Within optB88-vdW, W2O5 (space group Cmmm) (-0.5% biaxial strain in the (001) plane) is found to have a N(E) within ~0.2 eV of E_F of 0.257 states/eV per atom, a strain energy per atom of 1.074 meV atom⁻¹ and a half-trace of the in-plane stress tensor (compression negative) of -2.789 GPa.
Nb2CSi (space group #166) (at 15 gigapascals) was studied in DFT (PBE), where its N(E) within ~0.2 eV of E_F equals 0.639 states/eV per atom and its mean magnitude of the group velocity on the Fermi surface equals 4.734 10⁵ m/s.
ScVC2 (space group #166) ((0001) biaxial strain, ε = +0.75%) was studied in r2SCAN+rVV10, where its N(E) within ~0.2 eV of E_F equals 0.194 states/eV per atom and its mean magnitude of the group velocity on the Fermi surface equals 4.420 10⁵ m/s.
BaSrIrO4 (space group #107) (+2.4% biaxial strain parallel to (001), zero out-of-plane strain) was studied in DFT (PBEsol), where its N(E) within ~0.2 eV of E_F equals 0.579 states/eV per atom, its strain energy per atom equals 17.52 meV atom⁻¹ and its half-trace of the in-plane stress tensor (compression negative) equals 7.662 GPa.